Simulation summary

Task: estimate the r2SCAN+rVV10 result for wz-Ga$_{0.75}$Sc$_{0.25}$N with a cation-site B concentration of 16.7% (stress-free, one quasi-random Ga28Sc12B8N48 cell, uniform polarization reversal through the layered hexagonal structure).
Answer: cell volume per cation at the saddle point 22.46 Å3, saddle-point c/a ratio 1.490 and calculated energy band gap (at the transition state) 2.20 eV

Q: What does r2SCAN+rVV10 give for Zn-Ti co-doped wurtzite AlN with 8.33% Zn and 8.33% Ti on the cation sites (stress-free, one quasi-random Al40Zn4Ti4N48 cell, lowest unconstrained path found for polarization reversal in 48 formula units)?
A: The cell volume per cation at the saddle point is 21.64 Å3, the saddle-point c/a ratio is 1.600 and the calculated energy band gap (at the transition state) is 1.98 eV.

Task: estimate the r2SCAN+rVV10 result for polar orthorhombic ZrO$_{2}$ with Ti substituting for 6.25% of the cations ((111) film at -3% biaxial strain, one quasi-random Zr30Ti2O64 cell, uniform polarization reversal with the polar and spacer layers swapping roles).
Answer: cell volume per cation at the saddle point 33.06 Å3 and calculated energy band gap (at the transition state) 3.36 eV

Q: What does r2SCAN+rVV10 give for Ca-Ti co-doped wurtzite GaN with 8.33% Ca and 8.33% Ti on the cation sites (stress-free, one quasi-random Ga40Ca4Ti4N48 cell)?
A: The average volume per cation is 23.63 Å3, the ratio of lattice constants c/a is 1.607 and the mean u parameter is 0.3804.

Q: What does r2SCAN+rVV10 give for polar orthorhombic (Pca21) ZrO2 with Gd on 6.25% of the cation sites and compensating vacancies on 1.56% of the O sites ((111) film at -2% biaxial strain, one quasi-random Zr30Gd2O63 cell, uniform polarization reversal with the polar and spacer layers swapping roles) (remark: the polar phase is strongly distorted; 4f levels left out)?
A: The cell volume per cation at the saddle point is 33.85 Å3 and the calculated energy band gap (at the transition state) is 4.35 eV.

Q: What does r2SCAN+rVV10 give for sphalerite-type AlN with Y occupying 16.7% of the cation sublattice (stress-free, one quasi-random Al40Y8N48 cell)?
A: The average volume per cation is 22.91 Å3.

Task: estimate the r2SCAN+rVV10 result for polar orthorhombic (Pca21) HfO$_{2}$ ((011) film at -1% biaxial strain, uniform polarization reversal with oxygen crossing the cation planes, through Pbcm).
Answer: cell volume per cation at the saddle point 32.03 Å3 and calculated energy band gap (at the transition state) 4.96 eV

Q: What does r2SCAN+rVV10 give for polar orthorhombic (Pca21) ZrO$_{2}$ with Sr on 3.12% of the cation sites and compensating vacancies on 1.56% of the O sites ((001) film at -3% biaxial strain, one quasi-random Zr31SrO63 cell)?
A: The average volume per cation is 32.81 Å3, the mean polar off-site displacement of the anion sublattice from fluorite is 0.310 angstrom and the σ$_{in}$-plane, mean (+ tensile, − compressive) is -14.2 GPa.

Task: estimate the r2SCAN+rVV10 result for the polar Pca2₁ phase of HfO$_{2}$ with 6.25 cat.% Gd and 6.25 cat.% Nb (stress-free, one quasi-random Hf28Gd2Nb2O64 cell, uniform polarization reversal with oxygen crossing the cation planes, through Pbcm) (remark: 4f levels left out).
Answer: cell volume per cation at the saddle point 32.66 Å3 and calculated energy band gap (at the transition state) 3.69 eV

Task: estimate the r2SCAN+rVV10 result for wz-AlN with a cation-site In concentration of 16.7% ((0001) film at -2% biaxial strain, one quasi-random Al40In8N48 cell).
Answer: average volume per cation 21.59 Å3, ratio of lattice constants c/a 1.660, mean u parameter 0.3749 and σ$_{in}$-plane, mean (+ tensile, − compressive) -9.5 GPa

Q: What does r2SCAN+rVV10 give for ZrO$_{2}$:La,Al (antipolar Pbca, La = 3.12% of cations, Al = 3.12% of cations, compensating V_O = 1.56% of O sites) (stress-free, one quasi-random Zr30LaAlO63 cell)?
A: The average volume per cation is 33.64 Å3.

Task: estimate the r2SCAN+rVV10 result for polar orthorhombic (Pca21) Hf$_{0.5}$Zr$_{0.5}$O$_{2}$ with Ca on 3.12% of the cation sites and compensating vacancies on 1.56% of the O sites ((001) film at +1% biaxial strain, one quasi-random Zr16Hf15CaO63 cell).
Answer: average volume per cation 34.15 Å3, mean polar off-site displacement of the anion sublattice from fluorite 0.266 angstrom and σ$_{in}$-plane, mean (+ tensile, − compressive) 4.3 GPa

Task: estimate the r2SCAN+rVV10 result for wz-AlN with a cation-site Lu concentration of 33.3% ((0001) film at -1% biaxial strain, one quasi-random Al32Lu16N48 cell, lowest unconstrained path found for polarization reversal in 48 formula units).
Answer: cell volume per cation at the saddle point 24.44 Å3, saddle-point c/a ratio 1.602 and calculated energy band gap (at the transition state) 3.20 eV

Q: What does r2SCAN+rVV10 give for Zn-Si co-doped wurtzite GaN with 12.5% Zn and 12.5% Si on the cation sites (stress-free, one quasi-random Ga36Zn6Si6N48 cell)?
A: The average volume per cation is 22.18 Å3, the ratio of lattice constants c/a is 1.630 and the mean u parameter is 0.3766.

Task: estimate the r2SCAN+rVV10 result for Zn-Si co-doped wurtzite GaN with 8.33% Zn and 8.33% Si on the cation sites (stress-free, one quasi-random Ga40Zn4Si4N48 cell, lowest unconstrained path found for polarization reversal in 48 formula units).
Answer: cell volume per cation at the saddle point 22.89 Å3, saddle-point c/a ratio 1.653 and calculated energy band gap (at the transition state) 1.96 eV

Task: estimate the r2SCAN+rVV10 result for GaN, layered hexagonal, buckling suppressed by constraint, Sc dopant on 25% of cation sites (clamped to the wurtzite phase's (0001) plane at -3% biaxial strain, one quasi-random Ga36Sc12N48 cell).
Answer: average volume per cation 23.88 Å3, ratio of lattice constants c/a 1.733 and σ$_{in}$-plane, mean (+ tensile, − compressive) -24.4 GPa

Q: What does r2SCAN+rVV10 give for Ca-Ti co-doped wurtzite AlN with 12.5% Ca and 12.5% Ti on the cation sites (stress-free, one quasi-random Al36Ca6Ti6N48 cell, uniform polarization reversal through the layered hexagonal structure)?
A: The cell volume per cation at the saddle point is 21.40 Å3, the saddle-point c/a ratio is 1.274 and the calculated energy band gap (at the transition state) is 1.13 eV.